Simulation summary

Task: estimate the SevenNet-l3i5 (machine-learned potential) result for the (010) face of Ti2GaSi (No. 26) (5.1 Å slab).
Answer: surface energy per unit area 1.73 J/m2